formula	space group	case	method	remark	result
tetragonal ZrOTe	P4/nmm, no. 129	-	DFT-LDA	doubtful: it includes the strain energy of another functional's geometry	formation energy -2.37 eV per atom
V7CrC4O4	Cm	-	PBEsol+DMFT	-	computed band gap 0.00 eV
MnCoPtGa	-	film, in (110) orientation,, about 8 Å thick, with Ir for the outermost Co	GGA-PBEsol	-	mean density of states in a window of roughly ±0.2 eV centred on EF 0.545 states/eV per atom; degree of spin polarisation around EF 8.66 %; maximum site-projected spin moment 3.707 μ_B
monoclinic Pd₃CuAgSb	Pm, no. 6	-	GGA-PBEsol	-	mean density of states in a window of roughly ±0.4 eV centred on EF 0.375 states/eV per atom; excess enthalpy over a mechanical mixture of Cmmm Pd₃Ag₂Sb and Cmmm Pd₃Cu₂Sb 13.16 meV per atom
tetragonal CaYPd₅Ge₂	P4/mmm, no. 123	As replacing Ge, 1 in 8	r²SCAN	-	lattice parameter a 4.234 Å; unit-cell parameter c 8.916 Å; average distance from the dopant site to its 5 nearest neighbors 2.476 Å; per-atom volume change ΔV/V0 -0.051 %
orthorhombic La₂OSe₂ (1 0 0)	Cmc2₁, no. 36	8.3 Å film	HSE	-	γ_surf 0.78 J/m^2
triclinic La₈Ga₂Si	P1̄, no. 2	neutral Ga self-interstitial, 33-atom cell, from the pure elements	r2SCAN+SOC	doubtful: it includes the strain energy of another functional's geometry	formation energy -0.82 eV
hexagonal La₂Rh₃Zn (101̄0)	P6₃/mmc, no. 194	14.5 Å film	rev-vdW-DF2	-	work function Φ 3.09 eV
tetragonal Zr₂TiZn₃ (1 0 1)	P4/mmm, no. 123	9.2 Å film	GGA-PBEsol	-	work function Φ 3.91 eV
orthorhombic Mg₃ZnGa₄ (1 0 0)	Immm, no. 71	7.5 Å film	HSE	doubtful: it includes the strain energy of another functional's geometry	γ_surf 0.65 J/m^2
tiemannite (mercury selenide)	-	Sn replacing Hg, 1 in 16	r²SCAN	-	substitutional energy 0.37 eV
rhombohedral Sc₈Al₃InSe₄	R3̄m, no. 166	-	SevenNet-l3i5 (machine-learned potential)	-	average volume per atom 21.6 Å³ per atom
La3SnO2	I4/mmm	neutral C interstitial, 30-atom cell, from the pure elements	PET-OMat-S (machine-learned potential)	-	formation energy 1.53 eV
hexagonal TaCrP	P6̄2m, no. 189	-	r²SCAN	-	mean density of states in a window of roughly ±0.4 eV centred on EF 0.650 states/eV per atom; arithmetic mean of the Voigt and Reuss shear moduli 98.77 GPa; modulus of elasticity (Hill average) 264.5 GPa; single-crystal elastic constant C11 377.2 GPa; single-crystal elastic constant C12 191.4 GPa; single-crystal elastic constant C13 249.2 GPa
Yb2CdS4	I41/amd	Ag substituting for Cd, 1 in 4	vdW-DF2	-	mean density of states in a window of roughly ±0.4 eV centred on EF 0.334 states/eV per atom
orthorhombic CoPt₂ (0 0 1)	Cmcm, no. 63	9.5 Å film	optPBE-vdW	-	net magnetization 0.84 μ_B/atom
BaSrCdPBi	Cmc21	(100) surface, 4.6 Å film	r²SCAN	-	γ_surf 0.65 J/m^2
Ag3AsS4	Pmn21	(100) surface, 11.6 Å film	BLYP+D3	-	electron affinity (EA) 4.04 eV
rhombohedral gallium(II) sulfide (GaS)	R3̄m, no. 166	Mo replacing Ga, 1 in 14	r2SCAN+D3(BJ)-ATM	-	substitutional energy 3.09 eV
Au5Ag6Zn	Immm	-	r²SCAN	-	mean density of states in a window of roughly ±0.4 eV centred on EF 0.259 states/eV per atom
monoclinic Ga₂AlPAs₂	C2, no. 5	Mg replacing Ga (next to 3 As and 1 P), 1 in 12	r²SCAN	-	lattice parameter a 5.609 Å; unit-cell parameter b 16.86 Å; unit-cell parameter c 5.617 Å; average distance from the dopant site to its 4 nearest neighbors 2.528 Å; per-atom volume change ΔV/V0 0.919 %
tetragonal HoCu₂Si₂	I4/mmm, no. 139	-	HISS	-	computed band gap 0.00 eV
MgCu3Zn9	P-1	-	HSE	-	mean density of states in a window of roughly ±0.4 eV centred on EF 0.237 states/eV per atom
cubic Fr₂PdBr₆ (1 1 1)	Fm3̄m, no. 225	12.4 Å film	GGA-PBEsol	-	γ_surf 0.08 J/m^2